Calculated properties

Calculations on hydrogen at an interstitial site neighboring oxygen-site fluorine (H_i–F_O) in anatase (TiO2) (charge +2, C1 but nearly Cs symmetry, local vibrational mode: the highest of 2, mainly a stretch of O-H) with r²SCAN (remark: the defect's name may not fit its relaxed structure) yield a deuterium isotopic shift Δν in the harmonic approximation (D substituted for the defect H) of -974.7 cm-1, a H/D wavenumber ratio in the harmonic approximation on deuteration of the defect of 1.375 and a ¹⁶O → ¹⁸O isotope shift of the harmonic frequency for an O atom 0.98 Å from the defect H atom of -11.2 cm-1.
With optB88-vdW//rev-vdW-DF2, we obtain for the elementary step CHNH* + * → HCN* + H* on Mo(110) (remark: the same calculation in rev-vdW-DF2 missed its lab check) a forward activation barrier from the adsorbed reactant of 1.11 eV.
With rev-vdW-DF2//r²SCAN+rVV10, we obtain for the reaction [C2H3O2]* + Mo(C6H6)2 → [C2H3O2]Mo(C6H6)* + C6H6 at a full inhibitor layer of acetic acid (bound by AcOH → C2H3O2* + ½ H2; 5.6 per nm²) on TiN (100), bare (1.78 nm² surface unit cell) (remark: not checked against measurements; from a constrained structure, not a true saddle) an activation energy from the adsorbed state of 3.85 eV.
Calculations on an O atom (bonded to 2 Ga and 1 Zn at 1.85 to 2.13 Å) in amorphous InGaZnO4 of low density (5.53 g/cm³) (defect-free, quenched sample 8) with HSE06 on r²SCAN geometries (remark: such values missed their lab check; a learned potential made the glass) yield a ¹⁷O quadrupole coupling C_Q (eQV_zz/h) of 4.23 MHz.
Calculations on gaseous ZrS2 (name: zirconium disulfide) with binary-encounter-Bethe (BEB) theory on Hartree-Fock orbitals with an ωB97M-V threshold (remark: not checked against measurements; Hartree-Fock's electronic state may differ from DFT's) yield a maximum total electron-impact ionization cross section of 14.0 Å² and an electron ionization (EI) cross-section peak energy of 54 eV.
Calculations on the gas-phase dissociative ionization e⁻ + nPrCOOH → CH2C(O)OH⁺ (rearranged) + C2H5 + 2 e⁻ (parent molecule: butyric acid) with ωB97M-V//ωB97X-D3(BJ) yield a thermodynamic threshold (T = 0 K) of 11.77 eV.
Calculations on the gas-phase ion-pair formation e⁻ + AsEt3 → AsEt2⁻ + C2H5⁺ + e⁻ with CCSD(T)//ωB97X-D3(BJ) (remark: not checked against measurements) yield a thermodynamic threshold (T = 0 K) of 9.87 eV.
With r²SCAN, we obtain for Al [Fm-3m] (shear plane (111), shear direction [11-2], constant isotropic confining pressure 8 GPa, all other stresses relaxed, stress and strain zeroed after pressurization) (remark: past the first instability in r2SCAN) a minimum phonon frequency over q-points commensurate with a small supercell at a shear strain of 17.5% (excluding acoustic modes at Γ, imaginary given as negative) of -1.76 THz.
With HSE06, we obtain for La on Hf's site in a stack of monoclinic HfO2(010) between Pt(111) electrodes (within the monoclinic HfO2 layer, d = 10.5 Å from the electrode's outermost plane, interface 2, 7 O neighbours, 9.4×10¹³ cm^-2) (remark: one site in one model; run without spin; a hybrid's energy for a metal is a doubtful reference; not checked against measurements) a formation energy at the electrode Fermi level, referenced to dhcp La and hcp Hf of 2.19 eV.
With ωB97M-V/C-PCM//B3LYP-D4, we obtain for the aqueous cleavage of the Si-N bond of SiF3-NHSiH3 (a cluster model of silicon nitride) by water (helped by acetic acid) (1 M etchant, 3 more waters treated explicitly, associative channel) (remark: this method missed its lab check; ωB97M-V's Si-N barriers are far below those from measured etch rates) a free energy of activation ΔG_act (25 °C, max. rise from reactants or any prior minimum) of 39.5 kJ mol⁻¹ and a log10 of the per-bond transition state theory rate in s⁻¹ at 25 °C in 1 M etchant of 5.9.
With HSE06//r²SCAN+rVV10, we obtain for the reaction S(surface) + 1/2 O2(g) → O(surface) + 1/2 S2(g) on monolayer MoS2, after replacing 0.7 S per nm² by O (1.40 nm² cell) (remark: not checked against measurements) a mean energy of reaction for building up this coverage from zero of -0.28 eV.
Calculations on CH3NC(CH3)NCH2 on Ru(10-15) with RPBE//rev-vdW-DF2 (remark: the same calculation in rev-vdW-DF2 missed its lab check) yield an energy of adsorption (negative = exothermic) of -2.32 eV and an E_form (ref. CH4(g), NH3(g), H2(g)) of 4.47 eV.